Q: What does r²SCAN give for ZnSnEu3Te5 (R3m, rhombohedral) (+3% biaxial strain in (0001), no Poisson relaxation) (remark: doubtful: the average over energy may be far from the value at the Fermi level itself, and can even change the other way)?
A: The DOS within ~0.2 eV of E_F is 1.212 states/eV per atom and the spin polarisation in the vicinity of the Fermi level is 94.65 %.